DFT results

Compound	System	Method	Remark	Result
freestanding ZrO2 membrane with (100) faces and 2 cation layers, derived from the polar oIII polymorph (Pca2_1)	c as the polar axis, uptake of 2 H2O per surface in a 26 Å² cell	LDA on r2SCAN+rVV10 geometries	the same calculation in r2SCAN+rVV10 missed its lab check; rough, as the bare film leaves this phase	[E(slab + n H2O) − E(bare slab) − n E(H2O)]/n -1.629 eV
freestanding HfO2 thin film with (111) surfaces and 5 cation layers derived from the cubic P-43m structure	with 2 adsorbed H2O per face in a 44 Å² surface unit cell	LDA on r2SCAN+rVV10 geometries	the same calculation in r2SCAN+rVV10 missed its lab check; the film left that phase as it relaxed, and what it became depends on the search; the bare film was held to its symmetry	[E(slab + n H2O) − E(bare slab) − n E(H2O)]/n -1.820 eV
a free-standing (001) film of 6 cation layers cut from polar orthorhombic (Pca21) Hf0.5Zr0.5O2	polar axis c, Hf and Zr in alternate planes, with 2 × (O added as a peroxide) on each face per 26 Å² cell, faces named by its polarization as cut	HSE06 on r2SCAN+rVV10 geometries	not checked against measurements; the film left that phase as it relaxed, and what it became depends on the search; rough, as the bare film leaves this phase	ΔE per O added as peroxide (from bare film + O2, ΔE < 0 favourable) 0.497 eV